| Crystal | Space group | Case | Method | Remark | Result |
|---|---|---|---|---|---|
| clean TiN(100) surface | - | Al atom (bonded to C and 2 Cl, and to N of the surface) of intact adsorbed AlMeCl2, coverage 0.86 per nm² | r²SCAN on r²SCAN+rVV10 geometries | - | Bader charge of Al (ground state) 2.34 e; Bader charge of Al (with the core hole, counting its charge) 2.40 e; adsorbate's gain of Bader electrons with the core hole (which overstates the charge transfer) 0.55 |
| amorphous SiO2 with a surface OH density of 4.1 nm⁻² | - | reaction O-H* + O-InEt2* → (O)2InEt* + C2H6 (later ligand exchange; following O-H* + InEt3 → O-InEt2* + C2H6; the grafted In is bonded to one O and one OH of the surface), 1.45 nm² cell | HSE06-D3(BJ)//r²SCAN+rVV10 with a CCSD(T) cluster correction | not checked against measurements; one patch of a glass that a learned potential made | reaction energy (to the separated products) 0.02 eV; reaction energy (to the adsorbed products, before desorption) -0.25 eV; desorption energy of the gaseous product 0.27 eV |
| ZrHBr3 adsorbate on D0₂₃-type ZrAl3(110), Al termination | - | - | rev-vdW-DF2 | - | shortest bond from adsorbate Zr to surface Al 2.96 Å; shortest bond from adsorbate Zr to surface Zr 2.99 Å; shortest bond from adsorbate Br to surface Al 2.55 Å; shortest bond from adsorbate H to surface Al 1.74 Å; longest Zr-Br bond length within the adsorbate 2.73 Å; Zr-H bond length within the adsorbate 2.00 Å |
| Re(0001) with 5.7 Cl per nm² on its terrace | - | etch step *ReO3 + *Cl → ReO3Cl(g) (the Re is an adatom, and takes Cl from the terrace), 1.05 nm² cell | rev-vdW-DF2//r²SCAN+rVV10 | not checked against measurements; a higher saddle may lie on the way | activation barrier 1.42 eV; overall barrier (largest rise from any state to a later one, desorption included) 3.45 eV |
| amorphous phase of In-Ga-Zn-O with 1:1:2 cation stoichiometry | - | Zn atom (bonded to 4 O at 1.94 to 2.20 Å), defect-free, quenched sample 7 | HSE06 on r²SCAN geometries | such values missed their lab check; a learned potential made the glass | quadrupole coupling C_Q of ⁶⁷Zn 30.3 MHz |
| alpha-Al2O3 | R-3c | Zn on Al's site next to interstitial H, in its lowest form at each charge | DD-r²SCAN | not checked against measurements | transition level above valence band (+2/+1) 1.43 eV; pressure coefficient of the transition level's height above the valence band (+2/+1) -14 meV/GPa; pressure coefficient of the transition level's depth below the conduction band (+2/+1) 64 meV/GPa |
| diffusion of the pair of substitutional Co and a vacancy on Si sites along the (114)[1-10] symmetric tilt grain boundary in C11b MoSi2 | - | - | r²SCAN | not checked against measurements; may be too low, as the bulk's cell is small | migration barrier in the easiest direction minus the bulk's, plus the segregation energy -3.95 eV |
| Al(CH3)3 adsorbed on Al-terminated NiAl(100) | - | - | optB88-vdW//rev-vdW-DF2 | the same calculation in rev-vdW-DF2 missed its lab check on binding energies; some starts fell apart, so it may be short-lived | harmonic free energy of adsorption at 10 Pa (200 °C) -0.03 eV; harmonic free energy of adsorption at 10 Pa (300 °C) 0.26 eV; harmonic free energy of adsorption at 10 Pa (400 °C) 0.55 eV |
| AlN(10-10) with every surface Al capped by one NH2 and every surface N by one H | - | reaction N-AlMe2* + NH2 → N-AlMe(CH2)* + NH3 (hydrogen abstraction by a radical; following N-H* + AlMe3 → N-AlMe2* + CH4; the grafted Al is bonded to one N and one NH2 of the surface), 0.93 nm² cell | rev-vdW-DF2//r²SCAN+rVV10 | not checked against measurements | adsorption energy before reaction (negative if bound) -0.38 eV |
| process H2O + Ge(OH)2(GeH3)(OGeH3) → GeH3(OH) + Ge(OH)3(GeH3) in the aqueous phase | - | undissociated molecules at 1 mol/L in pure water, no explicit solvent | PBE0-D3(BJ)/SMD//B3LYP-D4 | checked against only a few measurements | Gibbs energy of reaction at 25 °C -4.1 kJ/mol |
| interstitial H near the interface of amorphous Al2O3 on monolayer MoS2 | - | 0.1 Å into the monolayer MoS2 from interface 2, bonded to 1 O at charge +1, bonded to 1 Al at charge -1 | HSE06+D3(BJ) | one site in one model; one charge is only metastable; includes a wider rearrangement of the stack; not converged with the cell's size; this method missed its lab check | transition level above valence band of monolayer MoS2 (0/-1) 3.00 eV; transition level below conduction band of monolayer MoS2 (0/-1) -0.88 eV; transition level above valence band of amorphous Al2O3 (0/-1) 4.12 eV; transition level below conduction band of amorphous Al2O3 (0/-1) 1.31 eV |
| amorphous indium-gallium oxide (3:1 In:Ga) | - | In atom (bonded to 6 O; 3.96 Å from the defect) at an O vacancy holding two H (charge +2; as one H on metal and a hydroxyl; the missing O was bonded to 3 In and 1 Ga; nearest metals In at 2.1 Å, Ga at 2.2 Å, In at 2.2 Å, In at 2.5 Å and In at 3.4 Å) | r²SCAN | such values missed their lab check, which had only other elements; a learned potential made the glass | quadrupole coupling C_Q of ¹¹⁵In -249 MHz; field-gradient asymmetry η 0.16 |